Task: estimate the PBEsol on HSE06 geometries result for Zr on Si's site in α-quartz SiO2 (space group P3221) (charge -1, spin 1/2, about C2 symmetry) (remark: a lower, rearranged state exists).
Answer: total net spin on oxygen atoms 0.42 electrons, total net spin on silicon atoms 0.06 electrons and total net spin on zirconium atoms 0.52 electrons

Q: What does hybrid DFT (HSE06) give for a vacancy of Y in cubic Y2O3 (space group Ia-3) (charge 0, spin 1/2, on the Y site with 6 O at a mean 2.28 Å, about C2 symmetry)?
A: The total net spin on oxygen atoms is 1.00 electrons and the total net spin on yttrium atoms is 0.00 electrons.

Q: What does hybrid DFT (HSE06) give for Pt on Si's site next to interstitial O in diamond cubic Si (space group Fd-3m) (charge +1, spin 1/2, about Cs symmetry) (remark: probably depends on the cell's size)?
A: The total net spin on oxygen atoms is 0.01 electrons, the total net spin on platinum atoms is 0.16 electrons and the total net spin on silicon atoms is 0.83 electrons.

Task: estimate the hybrid DFT (HSE06) result for zinc-site platinum in zincite (ZnO) (charge state +2, S = 1, approximately C_3v symmetry) (remark: the ground state is unsure).
Answer: total net spin on oxygen atoms 0.89 electrons, total net spin on platinum atoms 1.06 electrons and total net spin on zinc atoms 0.05 electrons

Q: What does PBEsol on HSE06 geometries give for zirconium-site silicon in monoclinic ZrO2 (spin-1/2 center with charge +1 and roughly C1 symmetry)?
A: The total net spin on oxygen atoms is 1.03 electrons, the total net spin on silicon atoms is 0.00 electrons and the total net spin on zirconium atoms is -0.03 electrons.

Q: What does hybrid DFT (HSE06) give for tin-site titanium in rutile SnO2 (space group P42/mnm, tetragonal) (charge state +1, total spin 1/2, approximate point group C2v)?
A: The total net spin on oxygen atoms is 1.04 electrons, the total net spin on tin atoms is -0.02 electrons and the total net spin on titanium atoms is -0.02 electrons.